Computed values

Task: estimate the r²SCAN result for Fe3OPd [Pm-3m, cubic].
Answer: mean atomic volume 11.8 A^3/atom